First-principles data

formula & space group & method & remark & formation energy [eV/atom] & experimental value \\
\hline
W$_3$MoN$_4$ & P3m1, trigonal & HSE & doubtful: it includes the strain energy of another functional's geometry & 0.04 & - \\
Rb$_4$Pd$_2$As$_3$P & Pm, monoclinic & GGA-PBEsol & - & -0.49 & - \\
Ti5Ag & Cmmm & r2SCAN+rVV10 & - & 0.07 & - \\
Al$_5$As$_4$Sb & R3m, rhombohedral & revTPSS & doubtful: it includes the strain energy of another functional's geometry & -0.36 & - \\
CuAgS$_2$C$_2$O$_6$F$_6$ & R3, rhombohedral & r2SCAN+rVV10 & doubtful: it includes the strain energy of another functional's geometry & -1.35 & - \\
NbCu & P4/mmm, tetragonal & RPA@r2SCAN & - & 0.11 & - \\
Sn$_2$AsI & R$\bar{3}$m, rhombohedral & GGA-PBEsol & - & -0.28 & - \\
Rb$_3$SeF & Pm$\bar{3}$m, cubic & GGA-PBEsol & - & -1.68 & - \\
CaNiRuSi2 & I-4m2 & HSE & - & -0.75 & - \\
Ba4Pb3O10 & I4/mmm & MACE-MPA-0 (machine-learned potential) & - & -1.95 & - \\
Hf$_4$Mo & I4/m, tetragonal & r²SCAN & - & -0.01 & - \\
NaLiBaSnO$_4$ & I$\bar{4}$, tetragonal & r²SCAN & - & -2.15 & - \\
GaAl$_2$BAs$_4$ & Pm, monoclinic & r2SCAN+SOC & - & -0.34 & - \\
tetragonal CsN$_3$ & - & LDA & doubtful: it includes the strain energy of another functional's geometry & -0.39 & formation enthalpy -10 kJ/mol \\
Ti6SeO5 & P-62m & GGA-PBEsol & - & -2.16 & - \\
GaGeSb & R$\bar{3}$m, rhombohedral & GGA-PBEsol & - & 0.00 & - \\
MoRuAl & I4mm, tetragonal & MS2 & - & -0.37 & - \\
Rb2Na2HfS4 & C222 & r²SCAN & - & -1.54 & - \\
LiZrIrSn & F-43m & AM05 & - & -0.78 & - \\
Co$_2$CrS$_4$ & P$\bar{4}$2m, tetragonal & rVV10 & - & -0.57 & - \\
Sc$_2$NiTl & P4/mmm, tetragonal & AM05 & - & -0.40 & - \\
Ra2ZnTeO6 & Fm-3m & r²SCAN & - & -2.10 & - \\
In$_4$GaAsP$_4$ & Imm2, orthorhombic & r²SCAN & - & -0.38 & - \\
MgHg$_2$Zn$_2$O$_5$ & R3m, rhombohedral & SevenNet-l3i5 (machine-learned potential) & - & -1.10 & - \\